DFT results

Au5 Ge1 Pd6 in No. 71 by DFT (r2SCAN) → reflectance at 450 nm 53 %, reflectance at 550 nm 59 %, reflectance at 633 nm 63 %, reflectance at 650 nm 63 %
La2Cu3Zn6 in P-62m by DFT (r2SCAN) → reflectance at 450 nm 57 %, reflectance at 550 nm 63 %, reflectance at 633 nm 69 %, reflectance at 650 nm 70 %
Cr1 In1 Zr2 in No. 123 by DFT (r2SCAN) → reflectance at 450 nm 55 %, reflectance at 550 nm 55 %, reflectance at 633 nm 55 %, reflectance at 650 nm 55 %
Rh2 Ti3 in No. 123 by DFT (r2SCAN) → reflectance at 450 nm 46 %, reflectance at 550 nm 44 %, reflectance at 633 nm 49 %, reflectance at 650 nm 50 %
Fe1 Ru3 V2 in No. 123 by DFT (r2SCAN) → reflectance at 450 nm 63 %, reflectance at 550 nm 63 %, reflectance at 633 nm 59 %, reflectance at 650 nm 59 %
Au5 Hf1 Pd6 in No. 65 by DFT (r2SCAN) → reflectance at 450 nm 58 %, reflectance at 550 nm 57 %, reflectance at 633 nm 58 %, reflectance at 650 nm 58 %
Au4 Ca1 Zn6 in No. 187 by DFT (r2SCAN) → reflectance at 450 nm 79 %, reflectance at 550 nm 81 %, reflectance at 633 nm 80 %, reflectance at 650 nm 81 %
Cu1 Pd3 Ti1 in No. 63 by DFT (r2SCAN) → reflectance at 450 nm 61 %, reflectance at 550 nm 60 %, reflectance at 633 nm 59 %, reflectance at 650 nm 60 %